Computed values

When ordered Cs0.75Li0.25F (Pm-3m, No. 221) is calculated with DFT (PBE) (remark: doubtful: the cell and its end members may not have kept one structure), the E_mix (ref. LiF and CsF, both Fm-3m) is 269.1 meV/atom.
We ran r2SCAN+D4 on ordered Cs0.25Li0.75F (Pm-3m, No. 221) (remark: doubtful: it includes the strain energy of another functional's geometry) and found that its E_mix (ref. LiF and CsF, both Fm-3m) is 672.5 meV/atom.